DFT results

Task: estimate the PBEsol ΔSCF on r2SCAN+rVV10 geometries result for a C atom (in CO; bonded to O, and to Ru of the surface; one of 2 alike) of the adsorbed product of the step Co(C5H5)(CO)* → Co(C5H5)* + CO* (earlier: CoCp(CO)2 dissociates at its bond to CO) on uncovered (0001) face of ruthenium (surface concentration Γ = 0.99 nm⁻²) (remark: not checked against measurements; not fully relaxed in its magnetic state; may be in another magnetic state; the product may have lower forms).
Answer: C 1s BE shift with respect to C bonded to O and Co in CoCp(CO)2 vapor, with the adsorbate-free surface's WF added -2.02 eV